{"compound": "rhombohedral Bi2Te3", "space_group": "R-3m", "system": "Ni on Bi's site", "method": "r2SCAN+rVV10", "closest nickel–tellurium distance, charge state +1 [Å]": 2.62, "Ni dopant offset from the lattice site at q = +1 [Å]": 0.39, "closest nickel–tellurium distance, charge state 0 [Å]": 2.62, "Ni dopant offset from the lattice site at q = 0 [Å]": 0.28, "closest nickel–tellurium distance, charge state -1 [Å]": 2.73, "Ni dopant offset from the lattice site at q = -1 [Å]": 0.19}